Calculations on the (001) face of cubic NaRhF6 in Fm-3m, #225 (12.5 Å film) with r2SCAN+rVV10 (remark: doubtful: it includes the strain energy of another functional's geometry) yield a surface energy σ of 0.09 J/m^2.
With PBEsol, we obtain for the (10-10) face of trigonal Sc3As2S in P-3m1, #164 (16.3 Å film) a surface energy σ of 1.96 J/m^2.
With HISS, we obtain for the (100) face of tetragonal Rh3In in I4/mmm, #139 (3.9 Å film) (remark: doubtful: it includes the strain energy of another functional's geometry) a surface energy σ of 2.05 J/m^2.
With r2SCAN, we obtain for the (001) face of orthorhombic BaMgO2 in Pnma, #62 (6.0 Å film) a surface energy σ of 0.88 J/m^2.
With PBEsol, we obtain for the (100) face of tetragonal MoCr3Rh4 in I4/mmm, #139 (7.5 Å film) (remark: not the ground state; doubtful) a surface energy σ of 3.02 J/m^2.
Calculations on the (010) face of monoclinic Pb4SnSe4Te in Cm, #8 (4.3 Å film) with PET-OMat-S (machine-learned potential) yield a surface energy σ of 0.17 J/m^2.
Calculations on the (110) face of triclinic FeN4 in P-1, #2 (7.1 Å film) with r2SCAN yield a surface energy σ of 1.71 J/m^2.
Calculations on the (001) face of TiSi2-type RuAl2 (4.4 Å film) with rSCAN (remark: doubtful: it includes the strain energy of another functional's geometry) yield a surface energy σ of 1.95 J/m^2.
Calculations on the (100) surface of LaAu2GaSn in P4/nmm (6.8 Å film) with optB88-vdW (remark: doubtful: it includes the strain energy of another functional's geometry) yield a surface energy σ of 1.07 J/m^2.
With PBEsol, we obtain for the (10-11) face of trigonal SrAg2Te2 in P-3m1, #164 (10.6 Å film) a surface energy σ of 0.21 J/m^2.
Calculations on the (010) face of monoclinic MgY2Te4 in C2/m, #12 (8.5 Å film) with PET-OMat-S (machine-learned potential) yield a surface energy σ of 0.39 J/m^2.
Calculations on the (001) face of orthorhombic BaTeS3 in Pnma, #62 (22.0 Å film) with PBEsol yield a surface energy σ of 0.30 J/m^2.
With r2SCAN+D3(BJ), we obtain for the (010) face of monoclinic Ga4AlAs5 in Cm, #8 (8.1 Å film) (remark: doubtful: it includes the strain energy of another functional's geometry) a surface energy σ of 0.88 J/m^2.
Calculations on the (11-20) face of trigonal Y2CF2 in P-3m1, #164 (5.4 Å film) with r2SCAN yield a surface energy σ of 1.76 J/m^2.
Calculations on the (001) face of α-ThCl4 (12.8 Å film) with r2SCAN yield a surface energy σ of 0.27 J/m^2.
Calculations on the (110) face of orthorhombic TaIrSi in Pnma, #62 (8.1 Å film) with LDA (remark: doubtful: it includes the strain energy of another functional's geometry) yield a surface energy σ of 3.39 J/m^2.
With HSE06, we obtain for the (010) face of orthorhombic GaAlAsSb in Pmc2_1, #26 (14.4 Å film) a surface energy σ of 0.49 J/m^2.
Calculations on the (101) face of tetragonal FeIr3Ga2 in P4/mmm, #123 (11.4 Å film) with PET-OMat-S (machine-learned potential) yield a surface energy σ of 2.09 J/m^2.
With HSE06, we obtain for the (11-20) surface of MgCd2ZnS4 in R3m (10.0 Å film) a surface energy σ of 0.43 J/m^2.
With SevenNet-l3i5 (machine-learned potential), we obtain for the (100) face of tetragonal Ti5PdSb2 in I4/mcm, #140 (10.4 Å film) a surface energy σ of 1.17 J/m^2.
Calculations on the (010) face of orthorhombic Sc6NiZn5 in Cmmm, #65 (13.9 Å film) with LDA (remark: doubtful: it includes the strain energy of another functional's geometry) yield a surface energy σ of 1.71 J/m^2.
With PBEsol, we obtain for the (010) face of monoclinic La6GeSe5 in C2/m, #12 (12.8 Å film) a surface energy σ of 0.90 J/m^2.
Calculations on the (10-10) face of trigonal Mg6IrPd2 in P-3m1, #164 (7.9 Å film) with SCAN+rVV10 yield a surface energy σ of 1.38 J/m^2.
Calculations on the (100) face of monoclinic HfZrCoAs in P2_1/m, #11 (9.9 Å film) with PBEsol yield a surface energy σ of 1.70 J/m^2.
Calculations on the (001) face of cubic Ni4CuSe8 in F-43m, #216 (9.9 Å film) with r2SCAN+rVV10 yield a surface energy σ of 0.50 J/m^2.
Calculations on the (0001) surface of Cu3Zn in P63/mmc (8.4 Å film) with r2SCAN yield a surface energy σ of 1.42 J/m^2.
With HSE06, we obtain for the (11-20) surface of Co2NiAl3 in P3m1 (4.0 Å film) (remark: doubtful: it includes the strain energy of another functional's geometry) a surface energy σ of 1.51 J/m^2.
With r2SCAN, we obtain for the (111) surface of La6NiSn2 in Fm-3m (17.6 Å film) a surface energy σ of 0.65 J/m^2.
With r2SCAN, we obtain for the (100) face of tetragonal TiRuAgAl in I-4m2, #119 (5.6 Å film) a surface energy σ of 1.90 J/m^2.
With HSE06, we obtain for the (110) surface of La5Ga2 in Ibam (14.0 Å film) (remark: doubtful: it includes the strain energy of another functional's geometry) a surface energy σ of 0.80 J/m^2.
With LDA, we obtain for the (110) face of L21 MnCo2Al (4.0 Å film) (remark: doubtful: it includes the strain energy of another functional's geometry) a surface energy σ of 2.85 J/m^2.
With HSE03, we obtain for the (100) face of orthorhombic Mg5In in Amm2, #38 (6.5 Å film) (remark: doubtful: it includes the strain energy of another functional's geometry) a surface energy σ of 0.71 J/m^2.